DFT results

| crystal | symmetry | case | theory | work function Φ [eV] | lab value |
|---|---|---|---|---|---|
| A15 Zr3Au | - | (210) facet | r2SCAN+rVV10 | 3.80 | - |
| Ba5Cr5O14 | P-3m1 | (01-12) surface | r²SCAN | 3.67 | - |
| Hf2Hg | I4/mmm | (107) facet | r2SCAN+rVV10 | 4.05 | - |
| bcc Fe | Im-3m | (100) surface | r²SCAN | 3.73 | work function = 4.68 eV (bcc, single crystal, (100) face) |
| Y3Cu2Al7 | R-3m | (02-21) facet | r²SCAN | 3.86 | - |
| BaRh2Ga3 | Cmcm | (120) facet | r²SCAN | 3.08 | - |
| Fe5Co | P4/mmm | (102) facet | r²SCAN | 4.47 | - |
| ScZr3N4 | Cmmm | (201) facet | r²SCAN | 2.02 | - |